HSE06 gives CuScSnSeS2 (Cmcm) a computed minimum direct energy gap of 1.93 eV, a computed band gap including spin-orbit coupling of 1.25 eV and a computed lowest direct bandgap including spin-orbit interaction of 1.90 eV.
r2SCAN+U gives tavorite Fe(SO4)F (P-1) a computed minimum direct energy gap of 2.67 eV.
HSE06 predicts that CuCo4AlSe8 (F-43m) has a computed minimum direct energy gap of 1.86 eV, a computed band gap including spin-orbit coupling of 0.96 eV and a computed lowest direct bandgap including spin-orbit interaction of 1.75 eV.
HSE06 gives Ba2Cu(AsO4)2 (C2/m) a computed minimum direct energy gap of 4.27 eV.